With r2SCAN+U, we obtain for rutile NiF₂ (at 300 kelvin) a lattice thermal conductivity within one 100 nm grain (a) of 10 W/(m K), a lattice thermal conductivity within one 100 nm grain (b) of 10 W/(m K) and a lattice thermal conductivity within one 100 nm grain (c) of 18 W/(m K).

With r2SCAN, we obtain for Al₄CO₄ [Cmc2₁, no. 36] a band gap's slope at 300 K (by vibrations at a fixed lattice) of -0.70 meV/K, a band gap's zero point shift (by vibrations at a fixed lattice) of -682 meV and a band gap's shift at 300 K (by vibrations at a fixed lattice) of -793 meV.

With r2SCAN with spin–orbit coupling, we obtain for Cu₂Ga₂Te₃Se [C2, no. 5] (remark: The undoped crystal's own electrons and holes change the coefficient by 10 μV/K or more up to 10¹⁹ per cm³ at 900 K, and the second set's often at heavier doping and lower temperature too. Those values hang on the gap, and on giving electrons and holes the same relaxation time. r2SCAN usually makes a gap too narrow. HSE06 gives these bands a gap of 1.19 eV) a undoped conductivity over relaxation time (300 K) of 1.1e-05 ×10¹⁸ per Ω m s, a undoped conductivity over relaxation time (600 K) of 0.0096 ×10¹⁸ per Ω m s and a undoped conductivity over relaxation time (900 K) of 0.13 ×10¹⁸ per Ω m s.

With r2SCAN+rVV10, we obtain for Ba₂GaSbO [P2₁/m, no. 11] (at 300 kelvin) a cubic forces at classical thermal displacements percent of harmonic of 21, a four phonon percent of heat carrying phonons scattering of 8 and a tunnelling percent of conductivity of 3.

Calculations on n-type carriers in AgCd₂GaTe₄ [I4̄2m, no. 121] with r2SCAN with spin–orbit coupling yield a highest power factor over relaxation time (300 K) of 1.1 ×10¹⁰ W/(m K² s), a highest power factor over relaxation time (600 K) of 4.5 ×10¹⁰ W/(m K² s) and a highest power factor over relaxation time (900 K) of 12 ×10¹⁰ W/(m K² s).

With r2SCAN, we obtain for VSn2 [Fddd] a computed band gap with spin-orbit coupling of 0.00 eV.

As measured, ZnS (F-43m) has an electronic permittivity of 5.15 (zincblende) and a refractive index of 2.37 (sphalerite, at 589 nm). As measured, ZnS (wurtzite, P63mc) has a size of the birefringence of 0.004 (single crystal, at 1400 nm). With r2SCAN, we obtain for cubic ZnS an electronic permittivity of 5.43, an ionic permittivity of 3.09, a refractive index of 2.33, a birefringence of 0.000, a reflectance below the gap of 0.160 and an electronic polarisability of 5.57 Å³ per formula unit.

With r2SCAN, we obtain for TlYbS₂ [R3̄m, no. 166] a highest mode slope of 3.4 cm-1/GPa, a highest mode Gruneisen parameter of 0.65, a least Gruneisen parameter of modes from 50 cm-1 of 0.65 and a bulk modulus of 48 GPa.